polar o-HfO2 with 6.25% of the cations replaced by Si (ε = -3% (biaxial), (001) film, Hf30Si2O64 SQS supercell, uniform P reversal, oxygen moving across the cation planes via a Pbcm structure) was studied in GGA-PBEsol (remark: the same calculation in r2SCAN+rVV10 missed its lab check; real films switch at far lower fields), where its Ec,int from the path's maximum slope, forward direction equals 24.7 MV/cm and its homogeneous-switching coercive field from the path's steepest slope, backward equals 24.5 MV/cm. Pca2₁ Hf0.5Zr0.5O2 with 6.25% Y on cation sites, compensated by vacancies on 1.56% of O sites ((001) film, -1% biaxial strain, Hf15Zr15Y2O63 SQS cell, homogeneous polarization switching via the tetragonal phase) was studied in r2SCAN+rVV10 (remark: this method missed its lab check; real films switch at far lower fields), where its Ec,int from the path's maximum slope, forward direction equals 10.6 MV/cm and its homogeneous-switching coercive field from the path's steepest slope, backward equals 7.7 MV/cm.